First-principles data

According to r2SCAN+U, rhombohedral CoAlO3 in R-3 (T = 300 K) has a lattice thermal conductivity κL in the a direction of 44 W m⁻¹ K⁻¹, a lattice thermal conductivity along [010] of 44 W m⁻¹ K⁻¹ and a lattice part of the thermal conductivity along c of 42 W m⁻¹ K⁻¹.